formula  space group  case  method  remark  E_surf [J/m²]
PtNiSi2(110) surface  P4mm  9.2 Å thin film  PBE  doubtful: it includes the strain energy of another functional's geometry  0.63
Cu2GaAlO4(001) surface  Pnnm  5.8 Å thin film  PBEsol  -  1.16
BaPb(010) surface  Cmcm  19.4 Å thin film  PET-MAD-S 1.6 (machine-learned potential)  -  0.29
In2NP(11-20) surface  P3m1  9.7 Å thin film  PBE  -  0.35